Simulation summary

crystal  symmetry  case  theory  remark  electron band mass [mₑ]  observed
sarcopside-type Ni3P2O8  -  at 6 gigapascals  PBEsol  doubtful  2.87  -
TlAg2I3  Cmcm  -  PBEsol  -  0.23  -
MgGa2S2Se2  C2  biaxially strained by +0.75% in the (001) plane  PBE  -  0.21  -
PbSnSSe  R3m  -  WC  -  0.36  -
SnSe (tin(II) selenide)  -  2D form, isotropic in-plane strain of -1%  PBEsol  doubtful  0.12  -
Mg2Cd4S3Se3  P3m1  at 2 gigapascals  LDA  -  0.12  -
51R-silicon carbide  -  uniaxial strain ε = +0.75% along [0001]  r²SCAN+rVV10  -  0.47  unstrained SiC (phase not stated): electron mass 0.6 m_e
AgLi3H8N4  I-4  -1.5% biaxial strain in the (001) plane  PBEsol  -  0.52  -
high quartz (silicon dioxide)  -  biaxially strained by +1.6% in the (10-10) plane  GLLB-SC  -  0.56  SiO2 (amorphous): electron mass 0.5 m_e (film, tunnelling effective mass, thermally grown thin oxide, Fowler-Nordheim tunnelling)
BeZn2S2Te  Imm2  -  PBEsol+D3  -  0.18  -
ZrPtS4  P2/m  +3% [010] uniaxial strain, lateral dimensions fixed  LDA  -  0.47  -
W3MoO12  Amm2  -  PBEsol  doubtful  0.23  -